[rev-vdW-DF2//r²SCAN+rVV10] Cu(100), with half a layer of Cl in fourfold hollows (c(2×2)), reaction SiMe3(NMe2) → C5H14NSi* + H* (by C-H scission, with the H going to the surface's Cl; SiMe3(NMe2) = (dimethylamino)trimethylsilane), cell footprint 1.01 nm² (remark: r2SCAN+rVV10 missed its lab check on barriers): activation barrier from the adsorbed state = 1.94 eV, apparent barrier (transition state vs. separated reactants) = 1.39 eV
[RPBE ΔSCF on r²SCAN+rVV10 geometries] Ru(0001), with a quarter layer of O in hcp hollows (2×2), O atom (bonded to Ru, and to 3 Ru of the surface; one of 2 alike) of intact adsorbed RuO4, coverage 0.99 per nm² (remark: its lab check passed, but had no case like this; partly dissociated, with a bond stretched by over 18%; at best metastable, as a reacted form is lower): Fermi-referenced O 1s XPS binding energy calibrated to a single measured peak = 530.41 eV
[r²SCAN-D4//ωB97X-D3(BJ)] gas-phase dissociative ionization e⁻ + Ti(OiPr) → Ti⁺ + OiPr + 2 e⁻ (remark: not checked against measurements; a ground state's spin is unsure): thermodynamic threshold (T = 0 K) = 10.74 eV
[one-shot HSE06 on r²SCAN+rVV10 orbitals and geometries] free-standing rs-ZnO(100) (bulk space group Fm-3m, thickness of 6 cation layers), pristine surface (remark: not checked against measurements): surface energy γ (mean of both faces) = 0.7 J/m^2, ΔE vs. bulk WZ (P63mc) = 380.8 meV per cation, energy of the crystal that it was cut from relative to the bulk wurtzite (P63mc) phase = 256.7 meV per cation
[rev-vdW-DF2] bare Mo(110), ordered monolayer of the alkyne C14H26 (R-C≡CH → RCC* + ½ H2, R = dodecyl), 4.09 molecules per nm², 2 per cell (remark: this kind of calculation missed its lab check; such changes were mostly too negative): work function change upon coating = -0.86 eV
[HSE06 ΔSCF on r²SCAN+rVV10 geometries] dried a-SiO₂ slab with a free OH coverage of 1.4 nm⁻² and strained Si exposed at the surface, C atom (in C7H6O; bonded to H, O and C, and to O of the surface) of reacted benzaldehyde (inserted into a surface Si-O bond), at a coverage of 0.69/nm² (remark: not checked against measurements; one small patch, and a learned potential made the glass; the surface is metastable, as it has a lower form; other products may be lower): core-level C 1s binding-energy shift (relative to C bonded to H, O and C in gaseous benzaldehyde) = 0.69 eV
[optB88-vdW on rev-vdW-DF2 geometries] Si(100)-(2×1), with one H on each dimer atom, ordered monolayer of the alkene C20H40 (Si-H* + R-CH=CH2 → Si-CH2CH2R*, R = octadecyl), 3.38 molecules per nm², 2 per cell (remark: this kind of calculation missed its lab check; such changes were mostly too negative): coating-induced vacuum level shift without band bending = -0.71 eV
[HSE06] an O vacancy with added H near the interface of amorphous Al2O3 on amorphous InGa3Zn2O8, 1.2 Å into the amorphous Al2O3 from interface 1 (remark: one site in one model; a nearby site is lower; a lower state of another sort isn't counted; includes a wider rearrangement of the stack; a lower structure may be missing; not checked against measurements): hydrogen binding energy with respect to interstitial H 4.1 Å into amorphous Al₂O₃ (positive = bound), Fermi level at the conduction-band minimum of amorphous InGa₃Zn₂O₈ = 0.31 eV
[PBEsol ΔSCF on HSE06 geometries] all-amorphous HfO₂-on-InGaZnO₄ stack, O atom (bonded to 3 Hf at 2.09 to 2.11 Å; 2.2 Å into the amorphous HfO2 from the interface) in a stack (remark: atoms' shifts narrowly missed their lab check; one small model of the interface; the band offset between the layers probably has the wrong sign): O 1s XPS peak shift towards higher binding energy from the average position inside the amorphous InGaZnO₄ = -0.76 eV, O 1s XPS shift (initial-state part, referenced to the average peak position inside the amorphous InGaZnO₄ film) = -0.89 eV, final-state (relaxation) component of the O 1s chemical shift referenced to the mean peak position inside the amorphous InGaZnO₄ = 0.13 eV
[optB88-vdW//rev-vdW-DF2] TaCl₄* on the N-terminated ε-TaN(10-11) surface (remark: the same calculation in rev-vdW-DF2 missed its lab check): Ead (negative = bound) = -5.17 eV, E_form (ref. Ta(s), HCl(g), H₂(g)) = -7.74 eV
[HSE06 on r²SCAN geometries] amorphous InGaZnO4 of low density (4.75 g/cm³), O atom (bonded to 2 Ga; to 2 Ga and 1 Zn without the defect; 3.88 Å from the defect) at interstitial H (charge +1; as a hydroxyl; nearest metals Ga at 2.3 Å, Ga at 2.6 Å, In at 2.7 Å, Ga at 2.9 Å and Ga at 3.1 Å) (remark: such values missed their lab check; a learned potential made the glass; includes a lasting rearrangement of the glass): oxygen-17 quadrupolar coupling C_Q = -5.43 MHz
[r²SCAN+rVV10] wurtzite Al₀.₇₅Sc₀.₂₅N:O with 6.25% anion-site substitution and 2.08% of cation sites vacant for charge compensation, (0001) growth plane, +1% biaxial strain, disorder represented by a single quasi-random Al₃₅Sc₁₂N₄₅O₃ supercell (remark: not checked against measurements): low-frequency dielectric constant for E ⊥ c, clamped cell = 9.00, clamped static relative permittivity along the c axis = 11.96
[HSE06 on r²SCAN+rVV10 geometries] MoSe₂(1L)/In₂S₃(1L) stack (polar In₂S₃, α-In₂Se₃ prototype), MoSe₂ (2×2) rotated 30° on the four-coordinate face of the polar monolayer (√3×√3), the latter strained to match and polarized toward the interface (remark: not checked against measurements): E_VBM(MoSe₂) − E_VBM(polar layer) = 0.229 eV, valence-band maximum (VBM) energy of MoSe₂ aligned to the vacuum beneath the polar layer = -7.441 eV, CBM of MoSe₂ relative to the CBM of the polar layer = -0.053 eV, EC of MoSe₂ relative to E_vac on the polar-layer side of the stack = -5.512 eV
[scalar-relativistic r²SCAN] an isolated pair of neutral O and Zr atoms, lowest electronic state found, relative to the separate atoms (remark: not checked against measurements): interaction potential at an internuclear distance of 0.15 Å = 10534.3 eV, interaction potential at an internuclear distance of 0.2 Å = 6188.9 eV, interaction potential at an internuclear distance of 0.25 Å = 3930.6 eV, interaction potential at an internuclear distance of 0.3 Å = 2582.5 eV, interaction potential at an internuclear distance of 0.35 Å = 1756.4 eV, interaction potential at an internuclear distance of 0.4 Å = 1235.8 eV
[HSE06 on r²SCAN+rVV10 geometries] 180° domain wall parallel to (10-10) in Al₀.₅₀₀Mg₀.₂₅₀Hf₀.₂₅₀N (wurtzite, P6_3mc), IDB* zigzag wall, one random alloy configuration, 216-site supercell (remark: not checked against measurements): γDW = 153 mJ/m², mean barrier for sideways motion of the flat domain wall by one step = 220 mJ/m²
[RPBE//r²SCAN+rVV10] Si₀.₅Ge₀.₅ (100) (2x1, H termination, 1 H/dimer atom), reaction Si-H* + SiH(NMe2)3 → Si-SiH(NMe2)2* + HNMe2 (ligand exchange on a hydrogen-ended surface), cell cross-section 1.22 nm² parallel to the surface (remark: not checked against measurements; one random arrangement of the alloy): activation energy from the adsorbed state = 1.38 eV, apparent activation energy (TS relative to the separated reactants) = 1.80 eV, Ea,rev (from adsorbed products) = 0.30 eV
[LAK on r²SCAN geometries] a-InGaZnO (In:Ga:Zn = 1:2:1), O atom (bonded to 1 In, 1 Ga and 1 Zn; 3.06 Å from the defect) at an O vacancy holding two H (charge 0; as two H on metals; the missing O was bonded to 1 In, 2 Ga and 1 Zn; nearest metals Ga at 1.8 Å, Ga at 2.1 Å, In at 2.1 Å, Zn at 2.6 Å and Zn at 3.6 Å) (remark: such values missed their lab check; a learned potential made the glass): oxygen-17 quadrupolar coupling C_Q = 4.71 MHz
[PBE0-D3(BJ)/SMD//B3LYP-D4] Si-O bond breaking by aqueous F⁻ etchant in the Si(OH)₃-OZr(OH)₃ cluster model of Zr silicate, with 3 extra explicit water molecules and 1 M etchant, via an associative route other than the lowest route identified (remark: this method missed its lab check; the metal has fewer neighbors than in many solids, so may react far more easily than its film; the metal may hold too few waters; forms with a further bridge, which can be much lower, were left out): effective activation Gibbs energy at 25 °C (maximum rise above the lowest preceding minimum, reactants included) = 68.8 kJ/mol
[RPBE//rev-vdW-DF2] Ni(PF₃)₄(g) + 6 SiH₂Cl₂(g) → NiSi₂(s) + 4 SiHCl₃(g) + 4 PF₃(g) + 4 H₂(g) (remark: this method missed its lab check, putting depositions too far uphill): ZPE-uncorrected reaction energy (electronic energies only) = 0.48 eV, Gibbs free energy change at 200 °C for gaseous reactants and products each at 1 bar = -2.86 eV, Gibbs free energy change at 300 °C for gaseous reactants and products each at 1 bar = -3.46 eV, Gibbs free energy change at 400 °C for gaseous reactants and products each at 1 bar = -4.07 eV
[r²SCAN+rVV10] rutile TiO2 with 2 In for Ti and 1 O vacancy in 12 formula units, lowest arrangement found, stress-free, space group Pm (remark: not checked against measurements; the rutile cell can't hold a distortion that may lower it): computed VBM–CBM gap = 2.3 eV
[rev-vdW-DF2] Ti(CH₃C(CH₂)CH₃)I3 on Al-terminated Al₃Ti(110) (remark: some starts fell apart, so it may be short-lived): q_ads (Bader) = -2.08 e, work function change upon adsorption at one adsorbate per 1.4 nm² = 0.12 eV, highest-frequency harmonic mode of the adsorbate = 3000 cm⁻¹
[HSE06] nitrogen-on-oxygen substitutional defect in amorphous indium-gallium-zinc oxide (In:Ga:Zn molar ratio of 4:1:1), in place of an O atom that had three In nearest neighbors at 2.11, 2.11 and 2.11 Å (remark: a learned potential made the glass; not checked against measurements, and a related check on crystals missed; one site in one model; may include the glass's own relaxation): (1+/1-) defect level above the top of the valence band = 1.33 eV
[r²SCAN+rVV10] rocksalt MgO/BeO (001) superlattice, alternating 5 and 1 cation layers, zero stress, space group P21, pseudocubic axes with a ≤ b (remark: this method missed its lab check; functionals give different space groups): frequency of the a-polarised soft phonon = 408 cm⁻¹, soft-mode frequency ωs in the b direction = 405 cm⁻¹, polar soft-mode frequency ωSM along c = 223 cm⁻¹, relative contribution of the soft mode to the lattice dielectric constant along a = 0.53, fractional soft-mode contribution to ε_ion along b = 0.10, ratio of the soft-mode dielectric strength to the ionic permittivity along c = 0.10
[ωB97X-D3(BJ)] gaseous MoO2(SiH3)F (remark: a species has a lower, rearranged form): electric dipole magnitude = 1.85 D